Task: estimate the r2SCAN on HSE06 geometries result for the Cu_Ge defect in germanium (at the measured lattice, charge 0, spin 1/2, about Cs symmetry, nucleus: Cu with 4 Ge at 2.30 to 2.38 Å, part of the defect and with the most spin) (remark: probably depends on the cell's size; sensitive to the k-mesh).
Answer: net spin on the atom (in its Voronoi cell) 0.132 electrons

Task: estimate the rev-vdW-DF2 result for the band of the symmetric C-H stretch of CH3 bonded to C (2 modes per cell) at the reacting site after the step Ru(dmbd)(CO)3 → Ru(dmbd)(CO)2* + CO (dmbd = 2,3-dimethylbutadiene) on hydroxyl-terminated α-Al2O3(0001) (15.3 μ-OH/nm²) (1.4 nm² supercell) (remark: not checked against measurements; the product may have lower forms).
Answer: infrared intensity (per cell, field normal to the surface) 28 km/mol

Task: estimate the r²SCAN result for Ge substituting for Ti in amorphous Ti42Si8N50 (arithmetic mean over sites) (remark: not checked against measurements; a learned potential made the glass).
Answer: substitution energy (against bulk Ge and bulk Ti) 3.97 eV

Task: estimate the r2SCAN ΔSCF on HSE06 geometries result for an N atom (bonded to 3 Ga at 1.84 to 1.85 Å; 2.1 Å from the defect's centre; 6.2 Å into the GaN from the interface at the N face (000-1) of GaN) at a Ga vacancy (charge -3; 6.1 Å into the GaN from the interface at the Ga face (0001) of GaN) in a stack of Al2O3 on (0001) GaN (remark: atoms' shifts narrowly missed their lab check; one small model of the interface; the glass has partly ordered).
Answer: core-level N 1s binding-energy shift (relative to the same atom without the defect) -2.49 eV

Q: What does PBEsol + defect scattering theory give for Al on Si's site near Si on Co's site in CoSi2 (space group Fm-3m) (remark: not checked against measurements)?
A: The residual resistivity in the dilute limit is 7.04 μΩ cm per at.%.

Q: What does r2SCAN + transition-state theory give for H interstitial in an amorphous In-Si mixed oxide (In:Si = 5:1 by moles of metal) (sample mean) (remark: a learned potential made the glass; the activation energy is too high, to judge by measurements on In-Ga-Zn oxides)?
A: The log10 of the defect's diffusivity in cm²/s (at 100 °C, Fermi level at the conduction band minimum, with trapping at charge -1) is -19.0, the log10 of the defect's diffusivity in cm²/s (at 200 °C, Fermi level at the conduction band minimum, with trapping at charge -1) is -15.3, the log10 of the defect's diffusivity in cm²/s (at 300 °C, Fermi level at the conduction band minimum, with trapping at charge -1) is -12.9 and the log10 of the defect's diffusivity in cm²/s (at 400 °C, Fermi level at the conduction band minimum, with trapping at charge -1) is -11.2.

Q: What does rev-vdW-DF2 give for Ti(C6H6)2 adsorbed on the I-precovered Si-terminated C54-TiSi2(111) surface (5.5 I/nm²) (1.82 nm² surface supercell)?
A: The longest Ti-C bond length within the adsorbate is 2.48 Å and the longest C-C bond length within the adsorbate is 1.43 Å.

Task: estimate the PBEsol on HSE06 geometries result for the Cl_C-Al_Si complex in 4H-carborundum (space group P6_3mc, hexagonal) (4H polytype, charge +1, spin 1/2, on the hexagonal site of C and the hexagonal site of Si, about Cs symmetry, nucleus: Cl with 3 Si at 2.24 to 2.48 Å and 1 Al at 2.30 Å, part of the defect, 2.48 Å from the atom with the most spin) (remark: the isotropic part lacks core polarization; in a test radical the isotropic part was over 25% off the all-electron value).
Answer: isotropic ³⁵Cl hyperfine coupling a 78.0 MHz and axial ³⁵Cl hyperfine coupling b (A∥ = a + 2b) 1.90 MHz

Q: What does transition-state theory on RPBE with PBEsol's prefactor give for the Mg monomer at an A step (square microfacet) on Hf(0001) (remark: the same calculation in r2SCAN+rVV10 missed its lab check on barriers; the slab's magnetism may be an artefact; the prefactor is assumed, and may be tenfold off)?
A: The rate per path of descending the step by exchange (25 °C) is 1.4e-06 s⁻¹, the rate per path of descending the step by exchange (100 °C) is 0.0067 s⁻¹, the rate per path of descending the step by exchange (250 °C) is 100 s⁻¹ and the rate per path of descending the step by exchange (400 °C) is 22000 s⁻¹.

Q: What does HSE give for the C_i defect in c-boron monoarsenide (in the lowest-energy configuration along its migration path) (remark: not checked against measurements)?
A: The relaxation volume (charge -2, Fermi level at the valence band top) is 11.1 Å³ and the relaxation volume (charge -2, Fermi level at the conduction band bottom) is 13.3 Å³.

Q: What does HSE06 on r2SCAN geometries give for P-doped GaN (P63mc, 6.25% of N sites substituted, 2.7×10²¹ cm⁻³) (periodic neutral impurities, r2SCAN lattice of the undoped host, spin-orbit coupling neglected) (remark: not checked against measurements)?
A: The band velocity relative to the undoped band's (corrected for the array's band folding, conduction band, at the level that one electron per dopant would reach) is 1, the spectral weight kept by the unfolded band (conduction band, at the level that one electron per dopant would reach) is 78 %, the share of the band on P (conduction band, at the level that one electron per dopant would reach) is 0.8 % and the share of the band on the replaced atom before doping (conduction band, at the level that one electron per dopant would reach) is 4.1 %.

Task: estimate the TASK on r2SCAN geometries result for Be-doped Ge (Fd-3m, 3.12 at.% substitutional Be, 1.4×10²¹ cm⁻³) (neutral dopants in a periodic supercell, undoped r2SCAN lattice parameters, without SOC, CBM taken at L) (remark: not checked against measurements).
Answer: band velocity relative to the undoped band's (corrected for the array's band folding, at the Fermi surface) 0.99, spectral weight kept by the unfolded band (at the Fermi surface) 88 %, share of the band on Be (at the Fermi surface) 2.5 % and share of the band on the replaced atom before doping (at the Fermi surface) 3.1 %

Task: estimate the HSE06 ΔSCF on r2SCAN geometries result for the V_O-F_O complex in alpha-quartz germanium oxide (charge +1, atom: O with 3 Ge at 1.85 to 2.04 Å, 2.0 Å from the defect) (remark: such values missed their lab check).
Answer: core-level O 1s binding-energy shift (relative to the perfect crystal) 1.82 eV

Q: What does r2SCAN on HSE06 geometries give for the N_O-N_O complex in magnesia (charge -1, spin 1/2, about D2h symmetry, nucleus: O with 6 Mg at 2.10 to 2.13 Å, 3.01 Å from the atom with the most spin, mean of 2 alike) (remark: in a test radical the isotropic part was over 25% off the all-electron value)?
A: The isotropic ¹⁷O hyperfine coupling a is -8.29 MHz and the axial ¹⁷O hyperfine coupling b (A∥ = a + 2b) is -3.79 MHz.

Q: What does HISS + transition-state theory with a kT/h prefactor give for an O vacancy near the interface of SiO2 on the polar faces of 4H-SiC (3.1 Å into the amorphous SiO2 from interface 1, the Si face, (0001), of 4H-SiC against SiO2, total charge +1, reaction: Si-H-Si → Si-Si + H on a nearby anion) (remark: one path at one site in one model; not checked against measurements)?
A: The log10 of the zero-point-corrected forward rate per second (at 125 °C) is -19.2, the log10 of the zero-point-corrected forward rate per second (at 400 °C) is -5.8, the log10 of the zero-point-corrected reverse rate per second (at 125 °C) is -14.9 and the log10 of the zero-point-corrected reverse rate per second (at 400 °C) is -3.3.

Q: What does RPBE ΔSCF on r2SCAN+rVV10 geometries give for a surface Mo atom (bonded to H and 10 Mo, and to Si of the adsorbate; level with the adsorbate-free surface's top heavy atom; one of 2 alike) beside reacted SiH3 (split into SiH (on Mo) and 2 × H (on Mo)) on bare Mo(110) (coverage 0.89 per nm²) (remark: its lab check passed, but had no case like this; other products may be lower)?
A: The core-level Mo 3d5/2 binding energy (from the Fermi level, calibrated to one measured line) is 227.68 eV and the core-level Mo 3d5/2 binding-energy shift (relative to the substrate's own line) is -0.21 eV.

Task: estimate the r²SCAN result for C-doped GaAlAs2 (P-4m2, 3.12% of As sites substituted, 6.8×10²⁰ cm⁻³) (ordered alloy supercell, periodic charge-neutral doping, pristine r2SCAN lattice constants, SOC not included) (remark: not checked against measurements).
Answer: Fermi level below the valence band edge (undoped host with as many holes in rigid bands) 0.186 eV and density of states at the Fermi level (undoped host with as many holes in rigid bands) 5.9e+21 per eV per cm³

Task: estimate the optB88-vdW//rev-vdW-DF2 result for WCl5* dissociation into WCl4* and Cl* on the Si-terminated (112) surface of tetragonal WSi2 with 5.6 preadsorbed I atoms per nm² (1.24 nm² surface supercell) (remark: the same calculation in rev-vdW-DF2 missed its lab check on clean surfaces' barriers; the layer has a lower arrangement that the search missed; the surface itself rearranges; the layer rearranges into a higher form than its reference, and a lower one may exist; may include a further rebuilding of the surface; it binds differently on the clean surface).
Answer: energy of the transition state less that on the clean surface, both relative to the gas 2.38 eV

Q: What does r2SCAN+rVV10 give for the etch step (*O)3Si(NH2) + HCl(g) → (*O)3SiCl + NH3(g) (HCl replacing NH2) on α-SiO2 (cristobalite) (101) functionalized with 4.9 NH2 groups per nm² (1.63 nm² supercell) (remark: not checked against measurements; the surface is metastable, as it has a lower form)?
A: The reaction energy (from the separated reactants to the separated products) is -0.24 eV, the reaction energy (from the separated reactants to the separated products, at the best site found) is -0.32 eV, the reaction energy (from the separated reactants to the adsorbed products, before desorption) is -0.57 eV and the desorption energy of the gaseous product is 0.33 eV.

Q: What does PBEsol on r2SCAN geometries give for Be on Al's site in NiAl (space group Pm-3m) (remark: not checked against measurements)?
A: The solution energy (against bulk Be and bulk Al) is 0.77 eV.

Q: What does r2SCAN+rVV10 with HSE06 band edges give for interstitial O in rhombohedral Bi2Se3 (space group R-3m) (remark: a lower state may be missing; a further charge may be stable; this method missed its lab check)?
A: The highest stable charge is 0.00 e and the lowest stable charge is -2 e.

Q: What does r2SCAN+rVV10 give for tetragonal (P42/nmc) Hf0.5Zr0.5O2 with Al on 12.5% of the cation sites and Mo on 6.25% of the cation sites (stress-free, one quasi-random Hf13Zr13Al4Mo2O64 cell) (remark: the tetragonal cell is distorted, and is tetragonal only on average)?
A: The density is 7.606 g/cm³ and the effective polar phonon frequency is 266 cm-1.

Task: estimate the r2SCAN+rVV10 result for a top Hf atom (originally bonded to 6 F; already out on the surface, 6.3 Å from its lattice site) carrying 1 CF3COO (the surface has 1 F fewer) on surface-fluorinated monoclinic HfO2(-111) (F coverage: 18.3 atoms/nm²) (rebuilt surface, 1.31 nm² simulation cell) (remark: the surface has many rebuilt forms, and lower ones may exist; the surface is metastable, as it has a lower form).
Answer: Bader charge of the Hf atom 2.87 e, total Bader charge of the ligands -0.71 e, outward displacement of the Hf atom -0.37 Å, length of the Hf atom's shortest bond to the surface 2.08 Å and number of the Hf atom's remaining bonds to the surface 3

Q: What does r2SCAN with semicore states give for an O atom (bonded to 2 Ga and 1 Zn at 1.82 to 1.97 Å) in amorphous phase of In-Ga-Zn-O with 1:2:1 cation stoichiometry (non-defective cell, melt-quench realization 6) (remark: such values missed their lab check; a learned potential made the glass)?
A: The quadrupole coupling C_Q of ¹⁷O is -4.15 MHz.